Calculated properties

ωB97M-V/SMD//B3LYP-D4 with 12 explicit outer waters and a learned potential's vibrations gives the aqueous conversion of [Ga(C3H4N2)2(OH)(H2O)3]²⁺ (octahedral, singlet, ligand bound by 2 ring N, protonated at ring N ×2) to [Ga(C3H4N2)2(OH)(H2O)2]²⁺ (trigonal bipyramidal, singlet, ligand bound by 2 ring N, protonated at ring N ×2) (balanced by liquid water; ligand, in any protonation state: imidazole) (remark: not checked against measurements; unsure by about 10 kJ/mol) a standard Gibbs energy change at 25 °C of 16.0 kJ/mol.
ωB97M-V/SMD//B3LYP-D4 with no outer waters gives the aqueous conversion of [Ce(C2O4)(OH)(H2O)5]⁺ (square antiprismatic, singlet, ligand bound by 2 carboxyl O) to [CeO(C2HO4)(H2O)4]⁺ (pentagonal bipyramidal, singlet, ligand bound by 2 carboxyl O, protonated at carboxyl O) (balanced by liquid water; ligand, in any protonation state: oxalate) (remark: not checked against measurements) a standard Gibbs energy change at 25 °C of 6.7 kJ/mol.
ωB97M-V/SMD//B3LYP-D4 with 12 explicit outer waters and a learned potential's vibrations predicts that the aqueous conversion of [Zr(C2H4NO2)(OH)2(H2O)3]⁺ (capped trigonal prismatic, singlet, ligand bound by 1 amine N and 1 carboxyl O) to [Zr(C2H5NO2)(OH)3(H2O)2]⁺ (octahedral, singlet, ligand bound by 1 carboxyl O, protonated at amine N) (balanced by liquid water; ligand, in any protonation state: glycinate) (remark: not checked against measurements; unsure by about 10 kJ/mol) has a standard Gibbs energy change at 25 °C of 50.0 kJ/mol.
r²SCAN-D4/SMD//B3LYP-D4 with no outer waters predicts that the aqueous conversion of [ScCl(H2O)5]²⁺ (octahedral, singlet) to [ScCl(H2O)6]²⁺ (pentagonal bipyramidal, singlet) (balanced by liquid water) (remark: not checked against measurements) has a standard Gibbs energy change at 25 °C of 7.6 kJ/mol.
LC-ωPBE-D3(BJ)/SMD//B3LYP-D4 with no outer waters gives the aqueous conversion of [Cd(C3H4N2)2(H2O)4]²⁺ (octahedral, singlet, ligand bound by 2 ring N, protonated at ring N ×2) to [Cd(C3H4N2)2(H2O)5]²⁺ (pentagonal bipyramidal, singlet, ligand bound by 2 ring N, protonated at ring N ×2) (balanced by liquid water; ligand, in any protonation state: imidazole) (remark: not checked against measurements) a standard Gibbs energy change at 25 °C of 16.5 kJ/mol.
ωB97M-V/SMD//B3LYP-D4 with 12 explicit outer waters and a learned potential's vibrations gives the aqueous conversion of [CeF3(OH)(H2O)3]⁻ (capped octahedral, doublet) to [CeF3(OH)(H2O)2]⁻ (trigonal prismatic, doublet) (liquid water as the balancing species) (remark: not checked against measurements; unsure by about 10 kJ/mol) a standard Gibbs energy change at 25 °C of 15.0 kJ/mol.
ωB97M-V/SMD//B3LYP-D4 with 12 explicit outer waters and a learned potential's vibrations gives the aqueous conversion of [Ce(C2O4)(H2O)7]⁺ (capped square antiprismatic, doublet, ligand bound by 2 carboxyl O) to [Ce(C2O4)(H2O)6]⁺ (square antiprismatic, doublet, ligand bound by 2 carboxyl O) (balanced by liquid water; ligand, in any protonation state: oxalate) (remark: not checked against measurements; unsure by about 10 kJ/mol) a standard Gibbs energy change at 25 °C of 9.0 kJ/mol.
LC-ωPBE-D3(BJ)/SMD//B3LYP-D4 with no outer waters gives the aqueous conversion of [Ge(H2PO4)(H2O)3]⁺ (seesaw, singlet, ligand bound by 1 phosphoryl O, protonated at phosphoryl O ×2) to [Ge(H2PO4)(H2O)2]⁺ (trigonal pyramidal, singlet, ligand bound by 1 phosphoryl O, protonated at phosphoryl O ×2) (balanced by liquid water; ligand, in any protonation state: phosphate) (remark: not checked against measurements) a standard Gibbs energy change at 25 °C of 7.7 kJ/mol.
ωB97M-V/SMD//B3LYP-D4 with 12 explicit outer waters and a learned potential's vibrations predicts that the aqueous conversion of [Mg(C2H5O7P2)(H2O)4]⁻ (octahedral, singlet, ligand bound by 2 phosphoryl O, protonated at alcohol O and phosphoryl O) to [Mg(C2H5O7P2)(H2O)4]⁻ (octahedral, singlet, ligand bound by 1 alcohol OH and 1 phosphoryl O, protonated at coordinated alcohol O and phosphoryl O) (ligand, in any protonation state: 1-hydroxyethane-1,1-diphosphonate) (remark: not checked against measurements; unsure by about 10 kJ/mol) has a standard Gibbs energy change at 25 °C of 3.0 kJ/mol.
LC-ωPBE-D3(BJ)/SMD//B3LYP-D4 with no outer waters predicts that the aqueous conversion of [NiF4(H2O)2]⁻ (octahedral, doublet) to [NiF4(H2O)]⁻ (trigonal bipyramidal, quartet) (liquid water as the balancing species) (remark: not checked against measurements) has a standard Gibbs energy change at 25 °C of 17.6 kJ/mol.
ωB97M-V/SMD//B3LYP-D4 with no outer waters predicts that the aqueous conversion of [Sc(C6H5O2)(H2O)6]²⁺ (pentagonal bipyramidal, singlet, ligand bound by 1 phenolic O, protonated at phenolic O) to [Sc(C6H5O2)(H2O)5]²⁺ (octahedral, singlet, ligand bound by 1 phenolic O, protonated at phenolic O) (balanced by liquid water; ligand, in any protonation state: catecholate) (remark: not checked against measurements) has a standard Gibbs energy change at 25 °C of -8.1 kJ/mol.
r²SCAN-D4/SMD//B3LYP-D4 with no outer waters predicts that the aqueous conversion of [Co(C2H3O2)3(H2O)3]⁻ (octahedral, quartet, ligand bound by 3 carboxyl O) to [Co(C2H3O2)3(H2O)2]⁻ (octahedral, quartet, ligand bound by 4 carboxyl O) (balanced by liquid water; ligand, in any protonation state: acetate) (remark: not checked against measurements) has a standard Gibbs energy change at 25 °C of 3.7 kJ/mol.
PBE0-D3(BJ)/SMD//B3LYP-D4 with no outer waters predicts that the aqueous conversion of [Cu(C10H13N2O8)]⁻ (distorted octahedral, doublet, ligand bound by 2 amine N and 4 carboxyl O, protonated at carboxyl O) to [Cu(C10H13N2O8)(H2O)]⁻ (octahedral, doublet, ligand bound by 2 amine N and 3 carboxyl O, protonated at carboxyl O) (balanced by liquid water; ligand, in any protonation state: ethylenediaminetetraacetate) (remark: not checked against measurements) has a standard Gibbs energy change at 25 °C of 10.2 kJ/mol.
PBE0-D3(BJ)/SMD//B3LYP-D4 with no outer waters gives the aqueous conversion of [TaO(H2SiO4)(OH)3(H2O)]²⁻ (distorted octahedral, singlet, ligand bound by 1 O, protonated at O ×2) to [TaO(H3SiO4)(OH)4]²⁻ (octahedral, singlet, ligand bound by 1 O, protonated at O ×3) (balanced by liquid water; ligand, in any protonation state: silicate) (remark: not checked against measurements) a standard Gibbs energy change at 25 °C of -3.0 kJ/mol.
PBE0-D3(BJ)/SMD//B3LYP-D4 with no outer waters gives the aqueous conversion of [WCl2(OH)4]²⁻ (octahedral, triplet) to [WOCl2(OH)2]²⁻ (trigonal bipyramidal, singlet) (liquid water as the balancing species) (remark: not checked against measurements) a standard Gibbs energy change at 25 °C of 45.1 kJ/mol.
PBE0-D3(BJ)/SMD//B3LYP-D4 with no outer waters gives the aqueous conversion of [Zn(C6H18N4)(H2O)2]²⁺ (distorted octahedral, singlet, ligand bound by 4 amine N) to [Zn(C6H18N4)(H2O)]²⁺ (trigonal bipyramidal, singlet, ligand bound by 4 amine N) (balanced by liquid water; ligand, in any protonation state: triethylenetetramine) (remark: not checked against measurements) a standard Gibbs energy change at 25 °C of -12.6 kJ/mol.
r²SCAN-D4/SMD//B3LYP-D4 with no outer waters gives the aqueous conversion of [Hf(C6H4NO2)(OH)(H2O)5]²⁺ (dodecahedral, singlet, ligand bound by 1 carboxyl O and 1 ring N) to [Hf(C6H4NO2)(OH)(H2O)4]²⁺ (pentagonal bipyramidal, singlet, ligand bound by 1 carboxyl O and 1 ring N) (balanced by liquid water; ligand, in any protonation state: picolinate) (remark: not checked against measurements) a standard Gibbs energy change at 25 °C of -1.3 kJ/mol.
LC-ωPBE-D3(BJ)/SMD//B3LYP-D4 with no outer waters predicts that the aqueous conversion of [Hf(C5H9NO2)(OH)4(H2O)] (octahedral, singlet, ligand bound by 1 carboxyl O, protonated at amine N) to [Hf(C5H8NO2)(OH)3(H2O)2] (pentagonal bipyramidal, singlet, ligand bound by 1 amine N and 1 carboxyl O) (balanced by liquid water; ligand, in any protonation state: L-prolinate) (remark: not checked against measurements) has a standard Gibbs energy change at 25 °C of 15.5 kJ/mol.
LC-ωPBE-D3(BJ)/SMD//B3LYP-D4 with no outer waters gives the aqueous conversion of [Co(C6H5N3)(OH)(H2O)4]²⁺ (octahedral, singlet, ligand bound by 1 ring N, protonated at ring N) to [Co(C6H4N3)(H2O)5]²⁺ (octahedral, quintet, ligand bound by 1 ring N) (balanced by liquid water; ligand, in any protonation state: benzotriazole) (remark: not checked against measurements) a standard Gibbs energy change at 25 °C of -4.0 kJ/mol.
ωB97M-V/SMD//B3LYP-D4 with no outer waters predicts that the aqueous conversion of [MgBr(H2O)5]⁺ (octahedral, singlet) to [MgBr(H2O)4]⁺ (trigonal bipyramidal, singlet) (balanced by liquid water) (remark: not checked against measurements) has a standard Gibbs energy change at 25 °C of 14.3 kJ/mol.
ωB97M-V/SMD//B3LYP-D4 with no outer waters predicts that the aqueous conversion of [La(H2PO4)2(H2O)7]⁺ (tricapped trigonal prismatic, singlet, ligand bound by 2 phosphoryl O, protonated at phosphoryl O ×4) to [La(H2PO4)2(H2O)5]⁺ (dodecahedral, singlet, ligand bound by 3 phosphoryl O, protonated at phosphoryl O ×4) (balanced by liquid water; ligand, in any protonation state: phosphate) (remark: not checked against measurements) has a standard Gibbs energy change at 25 °C of -7.0 kJ/mol.
LC-ωPBE-D3(BJ)/SMD//B3LYP-D4 with no outer waters predicts that the aqueous conversion of [Hf(C2H3NO2)(OH)4]²⁻ (distorted octahedral, singlet, ligand bound by 1 O on N and 1 carbonyl O) to [Hf(C2H4NO2)(OH)5]²⁻ (octahedral, singlet, ligand bound by 1 O on N, protonated at amide N) (balanced by liquid water; ligand, in any protonation state: acetohydroxamate) (remark: not checked against measurements) has a standard Gibbs energy change at 25 °C of 8.4 kJ/mol.
ωB97M-V/SMD//B3LYP-D4 with 12 explicit outer waters and a learned potential's vibrations predicts that the aqueous conversion of [Mg(C3H3O4)(H2O)4]⁺ (octahedral, singlet, ligand bound by 2 carboxyl O, protonated at carboxyl O) to [Mg(C3H3O4)(H2O)5]⁺ (octahedral, singlet, ligand bound by 1 carboxyl O, protonated at carboxyl O) (balanced by liquid water; ligand, in any protonation state: malonate) (remark: not checked against measurements; unsure by about 10 kJ/mol) has a standard Gibbs energy change at 25 °C of 11.0 kJ/mol.
ωB97M-V/SMD//B3LYP-D4 with no outer waters gives the aqueous conversion of [Mn(C2H3N3)2(H2O)4]²⁺ (octahedral, sextet, ligand bound by 2 ring N, protonated at ring N ×2) to [Mn(C2H3N3)2(H2O)3]²⁺ (trigonal bipyramidal, sextet, ligand bound by 2 ring N, protonated at ring N ×2) (balanced by liquid water; ligand, in any protonation state: 1,2,4-triazole) (remark: not checked against measurements) a standard Gibbs energy change at 25 °C of 19.8 kJ/mol.